First-principles data

gallium zinc oxide (amorphous, 1 Ga per 2 Zn), Zn atom (neighbours O at 1.93, 2.00 and 2.01 Å; H at 1.59 Å; nearest metal Zn at 2.74 Å; 1.59 Å from the defect) at an O vacancy holding one H (charge -1; as H on metal; the missing O was bonded to 1 Ga and 3 Zn; nearest metals Ga at 1.7 Å, Zn at 1.9 Å, Zn at 2.1 Å, Zn at 2.3 Å and Ga at 3.5 Å) | DFT (r2SCAN) (remark: not checked against measurements; a learned potential made the glass; metals trap two of the electrons, and in HSE06 such forms are almost never as stable as charge +1; without the cell's charged background, about 0.2 eV higher per unit of positive charge; with the core hole its sign may differ) | initial-state Zn 1s binding-energy shift (relative to its element's mean in the defect-free film) 0.35 eV | initial-state Zn 1s binding-energy shift (relative to the same atom without the defect) -0.08 eV
gallium zinc oxide (amorphous, 1 Ga per 5 Zn), Zn atom (bonded to 4 O; 3.68 Å from the defect) at an O vacancy (charge +2; the missing O was bonded to 1 Ga and 2 Zn; nearest metals Ga at 1.8 Å, Zn at 2.1 Å, Zn at 2.5 Å, Zn at 3.2 Å and Zn at 3.6 Å) | DFT (r2SCAN) (remark: not checked against measurements; a learned potential made the glass; without the cell's charged background, about 0.2 eV higher per unit of positive charge; with the core hole its sign may differ) | initial-state Zn 1s binding-energy shift (relative to its element's mean in the defect-free film) 0.67 eV | initial-state Zn 1s binding-energy shift (relative to the same atom without the defect) 0.31 eV
amorphous Ga-Zn oxide (Ga:Zn = 1:1), Zn atom (bonded to 4 O; 3.26 Å from the defect) at an O vacancy (charge 0; the missing O was bonded to 2 Ga and 1 Zn; nearest metals Ga at 1.5 Å, Ga at 1.6 Å, Zn at 2.3 Å, Zn at 3.3 Å and Ga at 3.6 Å) | DFT (r2SCAN) (remark: not checked against measurements; a learned potential made the glass; with the core hole its sign may differ) | initial-state Zn 1s binding-energy shift (relative to its element's mean in the defect-free film) 0.18 eV | initial-state Zn 1s binding-energy shift (relative to the same atom without the defect) 0.15 eV
InGaZnO4 in the amorphous phase, Zn atom (bonded to 3 O; to 4 O without the defect; 2.40 Å from the defect) at an O vacancy (charge +2; the missing O was bonded to 4 Zn; nearest metals Zn at 2.3 Å, Zn at 2.4 Å, Zn at 2.4 Å, Zn at 3.3 Å and Zn at 3.4 Å) | DFT (r2SCAN) (remark: not checked against measurements; a learned potential made the glass; without the cell's charged background, about 0.2 eV higher per unit of positive charge; with the core hole its sign may differ) | initial-state Zn 1s binding-energy shift (relative to its element's mean in the defect-free film) 0.54 eV | initial-state Zn 1s binding-energy shift (relative to the same atom without the defect) 0.90 eV